{"formula": "CH2C adsorbed on Al/Rh-terminated RhAl(110) precovered with 15.8 Al per nm²", "case": "1.01 nm² cell", "xc": "rev-vdW-DF2", "remark": "the surface itself rearranges", "minimum bond length from adsorbed-species carbon to surface aluminum [angstrom]": 1.98, "intra-adsorbate C–C bond length [angstrom]": 1.54, "carbon–hydrogen bond length in the adsorbate [angstrom]": 1.10}